When Zr6CoRh2 (#38) is calculated with DFT (r2SCAN), the real part ε1 of the complex permittivity for 633 nm light is -2.6 and the ε2 at 633 nm is 22. We ran DFT (r2SCAN) on Ba2SiO2S2 (#11) and found that its electron effective mass at 9° from c* is 0.42 m_e, its effective electron mass at 9° to the a direction is 0.91 m_e and its electron m* (∥ b) is 1.4 m_e. When K2ReI4Cl2 (#12) is calculated with r2SCAN+rVV10, the Re–Cl nearest-neighbor distance is 2.36 Å, the Re–I nearest-neighbor distance is 2.74 Å and the K–Cl nearest-neighbor distance is 3.20 Å. We ran hybrid DFT (HSE06) on K3Ba2F8 (#65) and found that its calculated energy gap for one spin direction is 8.82 eV.